At the DFT-LDA level, Be2Cd2HgTe5 (space group R3m) shows an enthalpy of formation of -0.23 eV/atom.
At the LDA (VWN) level, SnPb3Se2Te2 (space group No. 139) (remark: doubtful: it includes the strain energy of another functional's geometry) shows a formation energy referenced to the P4/mmm phases of Pb2SeTe and Sn2SeTe of -2.926 meV per atom.
According to GGA-PBE, the (100) facet of rutile ruthenium(IV) oxide (t_film = 6.7 Å) has a surface energy σ of 1.41 J/m^2.
According to DFT-LDA, the (10-10) facet of RhCo2 (space group No. 164) (t_film = 11.3 Å) has a net spin moment of 1.31 μ_B/atom.